{"compound": "interstitial H near the interface of SiO2 on Si(110)", "system": "3.0 Å into the amorphous SiO2 from interface 2, bonded to 1 O at charge +1, bonded to 1 Si at charge -1", "method": "HSE06", "remark": "one site in one model; a metastable level; its rebonding leaves an atom further out short of a bond; the H stays a proton, with its electrons on the stack's own atoms; its depth differs with its charge; this method missed its lab check", "E(0/-1) − EV, with EV of Si [eV]": 1.11, "separation of the Si conduction-band bottom from the 0/-1 charge-state transition level, E_CBM − ε [eV]": 0.02, "Et − Ev (0/-1), a-SiO2 [eV]": 4.70, "thermodynamic transition level (0/-1), energy below the conduction band minimum of amorphous SiO2 [eV]": 2.77}
{"compound": "In on the Si site near the interface of Si3N4 on Si(001)", "system": "d_int = 3.9 Å (in Si, from interface #1)", "method": "r2SCAN", "remark": "one site in one model; a metastable level in HSE06; the same calculation in HSE06 missed its lab check", "E(0/-1) − EV, with EV of Si [eV]": 0.09}